Computed values

SiH3SiH2 adsorbed on Si-terminated NbSi2(10-12) precovered with 7.8 CH3 per nm², 1.53 nm² cell | RPBE//rev-vdW-DF2 (remark: the same calculation in rev-vdW-DF2 missed its lab check on clean surfaces; the surface itself rearranges; the layer rearranges into a higher form than its reference, and a lower one may exist; may include a further rebuilding of the surface) | formation energy (against SiH4(g) and H2(g)) 0.70 eV
Si2N2O, recoiling N atom, sinoite structure, axes c < b < a, bonded to 3 Si, 200-atom cell at 0 K, kicked along [0.24 -0.08 -1], 35° from pointing at a bonded neighbour, on a line that passes 1.0 Å from the Si atom 1.4 Å ahead | r2SCAN molecular dynamics | farthest excursion of the struck atom (after a recoil of 24.8 eV) 4.46 Å
amorphous In-Ga-Zn-O (In:Ga:Zn = 5:1:6), O atom (bonded to 3 In and 1 Ga; 3.12 Å from the defect) at interstitial H (charge +1; as a hydroxyl; nearest metals In at 2.6 Å, Zn at 2.7 Å, In at 2.8 Å, In at 2.8 Å and Ga at 2.9 Å) | r2SCAN (remark: such values missed their lab check; a learned potential made the glass) | quadrupole coupling C_Q of ¹⁷O -1.79 MHz | field-gradient asymmetry η 0.85
hydroxylated α-cristobalite SiO2(101) (single silanols, 4.9 OH/nm²), band of the antisymmetric deformation of CH3 bonded to Si (6 modes per cell) at the reacting site after the step Hf-O-H* + SiMe3(NMe2) → Hf-O-SiMe3* + HNMe2 (earlier: HfCl4 binds at O-H and loses Cl as HCl, then H2O replaces the grafted group's Cl with OH, releasing HCl (three times)), A_cell = 1.6 nm² | r2SCAN+rVV10 (remark: such values missed their lab check in r2SCAN+rVV10; the product may have lower forms) | harmonic wavenumber (intensity-weighted mean) 1448 cm-1 | harmonic wavenumber with D in place of H 1044 cm-1
α-Al2O3 (R-3c), F on O's site next to Ga on Al's site, in its lowest form at each charge | DD-r2SCAN (remark: not checked against measurements) | relaxation volume (charge -1, Fermi level at the valence band top) 13.8 Å³ | relaxation volume (charge -1, Fermi level at the conduction band bottom) 5.7 Å³ | slope of the formation energy with tensile biaxial strain in the (001) plane (charge -1, Fermi level at the valence band top) -523 meV/% | slope of the formation energy with tensile strain under uniaxial stress along [100] (charge -1, Fermi level at the valence band top, minimum over orientations) -206 meV/% | slope of the formation energy with tensile strain under uniaxial stress along [100] (charge -1, Fermi level at the valence band top, maximum over orientations) -171 meV/%
beta-Ga2O3 (C2/m), point defect Hg_Ga, charge 0, spin 1/2, on the Ga site with 6 O at a mean 2.00 Å, about C1 symmetry, nucleus: Hg with 6 O at 2.10 to 2.40 Å, part of the defect and with the most spin | DD-PBE0 on HSE06 geometries | net spin on the atom (in its Voronoi cell) 0.262 electrons
amorphous oxide of Ga and Zn in the atomic ratio 1:2, O atom (neighbours Zn at 1.87 Å (which has 4 O), Zn at 1.88 Å (4 O), Zn at 1.93 Å (4 O); 2.84 Å from the defect) at an O vacancy with one H 3.9 Å away (charge -1; as H on metal; the missing O was bonded to 4 Zn; the metals nearest to the vacant site are Zn at 1.6 Å, Zn at 1.8 Å, Zn at 1.9 Å, Zn at 2.1 Å and Zn at 2.9 Å) | r2SCAN (remark: not checked against measurements; a learned potential made the glass; it may ionize in a larger cell; metals trap two of the electrons, and in HSE06 such forms are almost never as stable as charge +1; without the cell's charged background, about 0.2 eV higher per unit of positive charge; with the core hole its sign may differ) | initial-state O 1s binding-energy shift (relative to its element's mean in the defect-free film) -0.78 eV | initial-state O 1s binding-energy shift (relative to the same atom without the defect) -0.95 eV
Mo at the Σ5 (001) twist grain boundary in fcc Ir, substituting for Ir, 1.35 solute atoms per nm² | PBEsol + Landauer transport (remark: the same calculation in r2SCAN missed its lab check on pure metals' clean boundaries; may not be converged) | specific resistance added to the clean boundary's 0.055 fΩ m² | specific resistance 0.656 fΩ m² | mean electron reflection probability 57.3 % | Landauer conductance per area 0.8728 ×10¹⁵ S/m²
outward diffusion of H at the ferromagnetic Co(0001) surface, H coverage 10.5 atoms/nm² (5 per cell), most weakly bound atom moving from its most stable subsurface site (depth ≤ 2.15 Å) to its most stable surface site, the rest staying adsorbed | r2SCAN+rVV10 on rescaled rev-vdW-DF2 geometries (remark: not checked against measurements) | overall barrier (without zero-point energy) 0.18 eV
3C-SiC (F-43m), Pt on Si's site, net spin 0 μB at charge +2 and 1 μB at charge +1 | HISS (remark: the same atoms are lower as another defect; this method missed its lab check) | transition level above valence band (+2/+1) 0.86 eV | transition level below conduction band (+2/+1) 1.90 eV
chd* → cyclo[CH2CHCHCHCHCH]* + H* over ruthenium (0001) precovered with 5.9 CH3 adsorbates per nm², 1.02 nm² cell, chd: 1,3-cyclohexadiene | rev-vdW-DF2 | C-H distance in the transition state (breaking bond) 1.50 Å | magnitude of the transition state's imaginary frequency (rigid slab) 885 cm-1 | net Bader charge on the adsorbate in the transition state -0.42 e | zero-point correction to the forward barrier -0.13 eV
rutile SnO2, point defect Au_Sn, spin state with total moment 1 μB for defect charge 0 and 2 μB for defect charge -1 | r2SCAN (remark: the spin is unsure; one charge would lose its carrier to a band; from an extrapolated curve; such values missed their lab check) | relaxation energy (charge -1, from the geometry of charge 0) 0.91 eV | Huang Rhys factor (charge -1, from the geometry of charge 0) 18
O vacancy close to the SiO2/Al0.25Ga0.75N interface for the two polar orientations of Al0.25Ga0.75N, 1.1 Å into the amorphous SiO2 from interface 2, the N face, (000-1), of Al0.25Ga0.75N against SiO2, total charge 0, reaction: Si-Si + H2 → Si-H + H-Si | r2SCAN+rVV10 + transition-state theory with a kT/h prefactor (remark: one path at one site in one model; not checked against measurements) | log10 of the zero-point-corrected forward rate per second (at 125 °C) -18.3 | log10 of the zero-point-corrected forward rate per second (at 400 °C) -5.3 | log10 of the zero-point-corrected reverse rate per second (at 125 °C) -7.8 | log10 of the zero-point-corrected reverse rate per second (at 400 °C) 0.9
bilayer of H-WSTe (Te-W-S from the bottom) on H-WSTe (S-W-Te from the bottom) with its upper layer shifted 5/6 of the cell's long diagonal from AbA AcA stacking, sites lettered from the bottom, anions in capitals, AbA BaB is at 1/3 | r2SCAN+rVV10 (remark: not checked against measurements) | energy relative to AbA BaB stacking 59.93 meV per unit cell | interlayer spacing between the facing atomic planes 4.059 Å
amorphous oxide of In and Zn in the atomic ratio 5:1, nearest metal to an H on metal at an O vacancy holding two H (charge +2) | HSE06 on r2SCAN geometries (remark: such values missed their lab check, which had only other elements; a learned potential made the glass; some sites include a lasting rearrangement of the glass) | size of the quadrupole coupling C_Q of ¹¹⁵In (mean over 4 sites where that is In) 179 MHz | size of the quadrupole coupling C_Q of ¹¹⁵In (lowest of 4 sites where that is In) 125 MHz | size of the quadrupole coupling C_Q of ¹¹⁵In (highest of 4 sites where that is In) 290 MHz | scatter (1σ) of the size of the quadrupole coupling C_Q of ¹¹⁵In (over 4 sites where that is In) 76 MHz
a-InGaZnO4 at a low density of 5.53 g/cm³, Ga atom (neighbours O at 1.82, 1.84, 1.85 and 1.85 Å; nearest metal In at 3.03 Å; 4.74 Å from the defect) at an O vacancy with one H 2.3 Å away (charge 0; as H on metal; the missing O was bonded to 1 Ga and 2 Zn; the metals nearest to the vacant site are Ga at 1.6 Å, Zn at 2.0 Å, Zn at 2.7 Å, Ga at 3.0 Å and Ga at 3.7 Å) | r2SCAN (remark: a learned potential made the glass; the structure isn't a minimum in HSE06; it may ionize in a larger cell; this form is never the stable one in HSE06) | net s spin on the atom (in its PAW sphere) 0.003 electrons | net p spin on the atom (in its PAW sphere) 0.002 electrons | net d spin on the atom (in its PAW sphere) 0.001 electrons
AlN, Li_Al–B_Al pair, q = 0, S = 1, approximate C1 symmetry | r2SCAN on HSE06 geometries | net spin on all the Al atoms 0.00 electrons | net spin on all the B atoms -0.02 electrons | net spin on all the Li atoms 0.05 electrons | net spin on all the N atoms 1.96 electrons
monoclinic HfO2 (P21/c), O_i–Sn_Hf pair, charge -1, spin 1/2, about C1 symmetry, nucleus: O with 3 Hf at 2.04 to 2.10 Å, 4.45 Å from the atom with the most spin | HSE06 (remark: this charge is never the stable one) | isotropic ¹⁷O hyperfine coupling a -4.88 MHz | axial ¹⁷O hyperfine coupling b (A∥ = a + 2b) -2.94 MHz | quadrupole coupling eQVzz/h of ¹⁷O -0.84 MHz | field-gradient asymmetry η 0.84 | net spin on the atom (in its Voronoi cell) 0.016 electrons | net s spin on the atom (in its PAW sphere) 0.001 electrons
2H-MoS2, point defect H_i, spin state with total moment 0 μB for defect charge +1 and 1 μB for defect charge 0 | DD-r2SCAN (remark: one vibration describes it poorly; from an extrapolated curve; such barriers missed their lab check, and real ones can be far lower) | classical capture barrier from the configuration-coordinate curves (electron capture at charge +1) 0.01 eV | Marcus capture barrier (electron capture at charge +1) 0.00 eV | Marcus capture barrier (hole capture at charge 0) 0.04 eV
NH2O⁻-induced Si–H bond rupture in Si(SiH3)2F-H (a molecular model of silicon) in aqueous media, 3 additional explicit water molecules, 1 M etchant, associative mechanism | ωB97M-V/SMD//B3LYP-D4 (remark: this method missed its lab check) | Gibbs energy of the reactant complex relative to the separated reactants (25 °C) 21.5 kJ/mol | Gibbs energy of the first intermediate relative to the separated reactants (adduct, 25 °C) -29.8 kJ/mol | Gibbs energy of the second transition state relative to the separated reactants (Si-O forms, 25 °C) 12.9 kJ/mol | Gibbs energy of the second intermediate relative to the separated reactants (adduct, 25 °C) -6.5 kJ/mol | Gibbs energy of the third transition state relative to the separated reactants (Si-H breaks and H transfer, 25 °C) 31.0 kJ/mol | Gibbs energy of the product complex relative to the separated reactants (25 °C) -116.4 kJ/mol
amorphous In-Zn oxide (In:Zn = 1:2), Zn atom (bonded to 4 O; 3.14 Å from the defect) at an O vacancy (charge +2; the missing O was bonded to 2 In and 2 Zn; nearest metals Zn at 1.9 Å, In at 1.9 Å, Zn at 2.0 Å, In at 2.5 Å and Zn at 3.0 Å) | r2SCAN (remark: such values missed their lab check; a learned potential made the glass) | quadrupole coupling C_Q of ⁶⁷Zn 12.1 MHz | field-gradient asymmetry η 0.78
interstitial Nb in a-SiCN:H with 39 at.% H, q = 0 e, averaged over the simulation cells | r2SCAN (remark: the glass is a bond-switching model) | Bader charge of Nb (at the start of migration) 1.74 e | net spin moment (at the start of migration) 1 μB | distance from Nb to its nearest atom (at the start of migration) 1.89 Å | strain energy of the glass (at the start of migration) 7.88 eV
monoclinic ZrO2 (P21/c), Ta_Zr–Sr_Zr pair, lowest formation energy configuration for each q | HSE06 (remark: not checked against measurements) | transition level above valence band (-1/-2) 4.96 eV | pressure coefficient of the transition level's height above the valence band (-1/-2) 10 meV/GPa | pressure coefficient of the transition level's depth below the conduction band (-1/-2) -13 meV/GPa
TiF4 + SiI3 → TiF3 + SiFI3 reaction with all species adsorbed on Si/Ti-terminated Ti5Si3(0001) | r2SCAN+rVV10//rev-vdW-DF2 (remark: this method puts whole depositions too far uphill; run without spin, with rev-vdW-DF2's change with spin added; the program warned about an electronic state) | reaction energy (each species adsorbed separately) 2.00 eV